| Crystal | Space group | Case | Functional | Result |
|---|---|---|---|---|
| orthorhombic MgLa$_{3}$Al(001) surface | #63 | 10.9 Å thick layer | HSE | density of states within about 0.2 eV of the Fermi level 0.761 states/eV per atom |
| orthorhombic Ni$_{7}$LiCu$_{4}$ | #25 | - | HSE | density of states within about 0.4 eV of the Fermi level 0.308 states/eV per atom; spin polarisation near the Fermi level -26.54 %; largest spin moment on one atom 0.890 μB |